Simulation summary

Task: estimate the r²SCAN+rVV10 result for the etch step *Sr + *OH + HCl(g) + H2O(g) → *Sr-Cl + H2O(g) + H2O(g) (HCl turning OH into H2O, with H2O as the proton's relay, with its Cl going to Sr) on hydroxylated tetragonal SrTiO3(001), SrO-ended, with 3.3 OH that bridge two Sr and 3.3 lattice OH per nm² (cell area 1.21 nm²) (remark: the surface is metastable, as it has a lower form).
Answer: d(Sr–Cl) of the new bond in the product 2.99 Å